First-principles data

We ran r2SCAN on lutetium niobate (P4/nbm, no. 125) and found that its mean electron effective mass is 3.37 m_e.
We ran PBEsol on Li3AlP2 (Ibam) and found that its mean electron effective mass is 0.59 m_e.
We ran optPBE-vdW on Sc2SiGeTe6 (R3, no. 146) and found that its mean electron effective mass is 0.77 m_e.
We ran SCAN on W2SeSTe2 (P1, no. 1) (remark: doubtful) and found that its mean electron effective mass is 0.66 m_e.
When Rb4H4TeS3 (Cm, no. 8) is calculated with PBEsol, the mean electron effective mass is 0.38 m_e.
When Cd5PbS4Se2 (P3m1, no. 156) is calculated with PBEsol, the mean electron effective mass is 0.19 m_e.
When TlGeI3 (R-3, no. 148) is calculated with mTASK, the mean electron effective mass is 0.60 m_e.
We ran r2SCAN on Li4Sr3SnPbN6 (Cm, no. 8) and found that its mean electron effective mass is 0.26 m_e.
When CuGaSeS (Cc, no. 9) is calculated with r2SCAN+D3(BJ)-ATM, the mean electron effective mass is 0.13 m_e.
We ran r2SCAN on Li2TaNbSe6 (R3, no. 146) and found that its mean electron effective mass is 0.53 m_e.
We ran r2SCAN on Rb2BaSnI6 (R3, no. 146) and found that its mean electron effective mass is 0.74 m_e.
We ran WC on K2NaLiTe2 (P-4m2, no. 115) and found that its mean electron effective mass is 0.23 m_e.
When Mg3Zn2S3Se2 (Cm, no. 8) is calculated with vdW-DF2, the mean electron effective mass is 0.19 m_e.
When SrCdNBr (R-3m, no. 166) is calculated with TASK, the mean electron effective mass is 0.28 m_e.
We ran r2SCAN on TiSiC2 (R3m, no. 160) and found that its mean electron effective mass is 0.82 m_e.
We ran rev-vdW-DF2 on LuMoN3 (Ama2, no. 40) and found that its mean electron effective mass is 1.03 m_e.
When In2Ga2SeS3 (Pm, no. 6) is calculated with r2SCAN+SOC, the mean electron effective mass is 0.41 m_e.
When Ba2CaS3 (Immm, no. 71) is calculated with HSE06 (remark: doubtful), the mean electron effective mass is 0.42 m_e.
We ran mBJ on YSbO3 (R3m, no. 160) and found that its mean electron effective mass is 0.82 m_e.
We ran PBEsol on InGa2AlO6 (R-3, no. 148) and found that its mean electron effective mass is 0.26 m_e.
We ran r2SCAN+D3(BJ)-ATM on MgZnSb2O7 (C2, no. 5) and found that its mean electron effective mass is 0.32 m_e.
We ran HSE06 on CdZrN2 (R-3m, no. 166) and found that its mean electron effective mass is 0.77 m_e.
When LiY2O3H (Immm, no. 71) is calculated with PBEsol+SOC, the mean electron effective mass is 0.50 m_e.
When Fr2AuScBr2Cl4 (I4/mmm, no. 139) is calculated with PBEsol, the mean electron effective mass is 0.52 m_e.
We ran r2SCAN+rVV10 on PdPtTe2O6 (P-1) and found that its mean electron effective mass is 0.85 m_e.
When LiBiF4 (I41/amd) is calculated with HSE12s, the mean electron effective mass is 1.02 m_e.
We ran r2SCAN+D3(BJ) on Bi2VSbO8 (I-4, no. 82) and found that its mean electron effective mass is 2.27 m_e.
When Sr2GeTe2F2 (P-4m2) is calculated with r2SCAN, the mean electron effective mass is 0.29 m_e.
When Cs2K2OAt2 (I4/mmm, no. 139) is calculated with r2SCAN+D3(BJ), the mean electron effective mass is 0.30 m_e.
When sodium metaborate (I-42d, no. 122) is calculated with r2SCAN, the mean electron effective mass is 0.55 m_e.
We ran PBEsol on LiCd2AlO4 (I-42m, no. 121) and found that its mean electron effective mass is 0.27 m_e.
When CdAlAsS (R3m, no. 160) is calculated with TASK, the mean electron effective mass is 0.21 m_e.